crystal, symmetry, case, theory, remark, result
In2Al, C2/c, -, r2SCAN, -, E_hull 99 meV/atom
V4Cr3Ir, P4/mmm, -, r2SCAN, -, magnitude of CQ(Ir) 76.6 MHz; Ir NQR frequency ν_NQR (highest line) 38.3 MHz
CdGe0.375Si0.625P2, I-42d, random alloy, HSE06, -, theoretical band gap bowing parameter 0.07 eV
Ti5AuGa2, I4/mcm, -, r2SCAN, -, main component Vzz of the EFG tensor at Au 6.59 ×10²¹ V/m²; gold electric field gradient (EFG) asymmetry parameter 0.37; magnitude of CQ(Au) 87.1 MHz; Au NQR frequency ν_NQR (highest line) 44.5 MHz
CoPd₂Pt₆, P6̄m2, -, r2SCAN+SOC, -, m_orb(Co) for M ∥ c 0.087 μB; m_orb(Pd) for M ∥ c 0.032 μB; μ_orb of Co (spins ∥ a) 0.017 μB; μ_orb of Pd (spins ∥ a) 0.015 μB
Ca5NbN4F2, Amm2, -, r2SCAN, -, shortest Nb–N bond length 1.95 Å; shortest Ca–N bond length 2.27 Å; shortest Ca–F bond length 2.36 Å
ordered MnAs₀.₅P₀.₅, Pmmn, -, r2SCAN+SOC, -, μ_orb of Mn (spins ∥ a) 0.014 μB; μ_orb of As (spins ∥ a) 0.009 μB; m_orb(Mn) for M ∥ c 0.019 μB; m_orb(As) for M ∥ c 0.006 μB
RbPt(SO₄)₂, P1̄, -, r2SCAN, -, "Rb rms displacement from equilibrium along a, ⟨u_a²⟩^(1/2), at 298 K 0.146 Å; Rb rms displacement from equilibrium along b, ⟨u_b²⟩^(1/2), at 298 K 0.153 Å; u_rms of Rb along c at 298 K 0.152 Å; Pt rms displacement from equilibrium along a, ⟨u_a²⟩^(1/2), at 298 K 0.092 Å; Pt rms displacement from equilibrium along b, ⟨u_b²⟩^(1/2), at 298 K 0.112 Å; u_rms of Pt along c at 298 K 0.107 Å"
melt-quenched amorphous O₀.₆₆₆₇Ti₀.₃₃₃₃, -, "Ni(Ti) defect, averaged over sites", r2SCAN, the same calculation in HSE06 failed its lab check; a learned potential made the glass, double acceptor level (1-/2-) above Ev 1.31 eV; triple acceptor level (2-/3-) above Ev 3.04 eV
amorphous Ca₀.₈Si₀.₂O₁.₂ on Si, -, -, r2SCAN, a learned potential made the glass; this method failed its lab check, dielectric film density 2.894 g cm⁻³; insulator's high-frequency relative permittivity ε∞ 2.987
C, Fd-3m, As on C's site next to Ge on C's site, HSE06, shallow levels aren't counted, highest charge state in which the defect is stable 1 e
K₂CuZnF₆, P4/mbm, -, r2SCAN+U, -, local magnetic moment on Cu 0.80 μB